Calculated properties

When Ga4Al2N4SbP [Cm] is calculated with r2SCAN meta-GGA (remark: doubtful: the cell and its end members may not have kept one structure), the Ga2AlN2P–Ga2AlN2Sb mixing energy (Imm2 endmembers as reference) is 39.99 meV/atom.